Simulation summary

Calculations on a Ga atom (bonded to 3 O and 1 H; to 4 O without the defect; 1.84 Å from the defect) at an O vacancy holding one H (charge +1; as H on metal; the missing O was bonded to 2 Ga and 1 Zn; nearest metals Ga at 1.7 Å, Ga at 1.8 Å, Zn at 3.4 Å, Ga at 3.9 Å and In at 3.9 Å) in amorphous InGaZnO4 of low density (5.24 g/cm³) with LAK on r2SCAN geometries (remark: such values missed their lab check; a learned potential made the glass) yield a nuclear quadrupole coupling constant C_Q of ⁷¹Ga of 33.4 MHz.